First-principles data

PBE+D3(BJ) gives trigonal WSSe (P-3m1) (-2.4% uniaxial strain along [1-100]) a strain energy of 7.844 meV atom⁻¹ and a stress along the uniaxial loading direction (positive for tension) of -5.588 GPa.
PBE+D3(BJ) gives rhombohedral BiSb3SeTe5 (R3m) (+1.5% shear strain between [100] and [010]) a strain energy of 0.661 meV atom⁻¹ and a shear stress of 0.452 GPa.
DFT-PBE gives HfZr3O8 (Pmm2) (+3% biaxial strain in the (010) plane) a strain energy of 13.03 meV atom⁻¹ and a mean biaxial stress (tension positive) of 5.346 GPa.
DFT-PBE predicts that GaAlO3 (R3c) (-3% uniaxial strain along [0001], other dimensions held) has a strain energy of 10.66 meV atom⁻¹.
PET-OMat-S (machine-learned potential) gives monoclinic Ta6CN2 (C2/m) (+1.2% biaxial strain in the (001) plane) a strain energy of 3.086 meV atom⁻¹ and a mean biaxial stress (tension positive) of 2.825 GPa.
TPSS gives In3GaN3As (Amm2) (+1.5% shear strain between [001] and [100]) a strain energy of 0.614 meV atom⁻¹ and a shear stress of 0.749 GPa.
MACE-MPA-0 (machine-learned potential) predicts that Si2CN4 (Aea2) (+1.2% biaxial strain in the (001) plane) has a strain energy of 5.009 meV atom⁻¹ and a mean biaxial stress (tension positive) of 4.831 GPa.
PET-OMAD-S (machine-learned potential) gives rhombohedral Co3NiSi8 (R-3m) (+1% uniaxial strain along [11-20]) a strain energy of 0.886 meV atom⁻¹ and a stress along the uniaxial loading direction (positive for tension) of 2.260 GPa.
PET-MAD-S 1.6+D3(BJ) (machine-learned potential) gives cubic ZnN2O6 (Pa-3) (-1.5% uniaxial strain along [111]) a strain energy of 0.442 meV atom⁻¹ and a stress along the uniaxial loading direction (positive for tension) of -0.814 GPa.
SevenNet-l3i5 (machine-learned potential) gives orthorhombic Ba2Sr2MoRuO8 (Amm2) (-2% biaxial strain in the (001) plane) a strain energy of 9.258 meV atom⁻¹ and a mean biaxial stress (tension positive) of -5.009 GPa.
PET-OMat-S (machine-learned potential) predicts that hexagonal La3In (P6_3/mmc) (-1.2% biaxial strain in the (10-10) plane) has a strain energy of 1.325 meV atom⁻¹ and a mean biaxial stress (tension positive) of -0.606 GPa.
DFT-PBE predicts that PbSn4Se5 (I4/mmm) (+2.4% uniaxial strain along [100], other dimensions held) has a strain energy of 3.963 meV atom⁻¹ and a stress along the uniaxial loading direction (positive for tension) of 1.819 GPa.
SevenNet-0 (machine-learned potential) gives Ba2ZrTiO6 (P4/mmm) (+2% biaxial strain in the (001) plane, other dimensions held) a strain energy of 12.60 meV atom⁻¹ and a mean biaxial stress (tension positive) of 6.751 GPa.
MACE-MPA-0+D3(BJ) (machine-learned potential) predicts that a nanosheet of WMoS4 (+1% biaxial strain in its plane) has a strain energy of 3.491 meV atom⁻¹ and a mean normal membrane stress (tension positive) of 1.881 N/m.
optB88-vdW gives rhombohedral GaSc3O6 (R3) (+0.5% biaxial strain in the (0001) plane) a strain energy of 0.737 meV atom⁻¹ and a mean biaxial stress (tension positive) of 1.826 GPa.
EAM (force field) gives TaW6Mo (P2/m) (+1% biaxial strain in the (001) plane) a strain energy of 5.039 meV atom⁻¹ and a mean biaxial stress (tension positive) of 4.958 GPa.
EAM (force field) predicts that orthorhombic WMo (Cmmm) (+1.6% uniaxial strain along [001], other dimensions held) has a strain energy of 6.016 meV atom⁻¹ and a stress along the uniaxial loading direction (positive for tension) of 7.482 GPa.
DFT-PBE predicts that hexagonal Ti3Pt3GeSi2 (P-6) (+3.38% shear strain between [1-100] and [0001]) has a strain energy of 5.031 meV atom⁻¹ and a shear stress of 3.107 GPa.
SevenNet-0 (machine-learned potential) gives trigonal CrNiTe2 (P-3m1) (+3% uniaxial strain along [11-20]) a strain energy of -1.203 meV atom⁻¹ and a stress along the uniaxial loading direction (positive for tension) of 0.159 GPa.
DFT-PBE gives rhombohedral Cd3Hg2Te5 (R3m) (+2% biaxial strain in the (100) plane, other dimensions held) a strain energy of 6.228 meV atom⁻¹ and a mean biaxial stress (tension positive) of 1.440 GPa.
DFT-PBEsol gives Cd3SSeTe (P3m1) (-1% biaxial strain in the (11-20) plane) a strain energy of 1.460 meV atom⁻¹ and a mean biaxial stress (tension positive) of -0.720 GPa.
optB88-vdW predicts that trigonal MgZnO2 (P3m1) (+1% biaxial strain in the (0001) plane) has a strain energy of 1.584 meV atom⁻¹ and a mean biaxial stress (tension positive) of 1.984 GPa.
SCAN predicts that bct Sn (I4/mmm) (-3.6% uniaxial strain along [100]) (remark: doubtful) has a strain energy of 5.095 meV atom⁻¹.
PET-OMAD-S (machine-learned potential) predicts that orthorhombic Ag5CuSn2 (Pmm2) (-3% biaxial strain in the (100) plane, other dimensions held) has a strain energy of 23.29 meV atom⁻¹ and a mean biaxial stress (tension positive) of -7.727 GPa.